Computed values

HSE predicts that interstitial Pt (Pt_i) in 2H-MoSe2 has a nearest-neighbour distance dNN of Pt (neighbour: Se), charge 0 of 2.31 Å.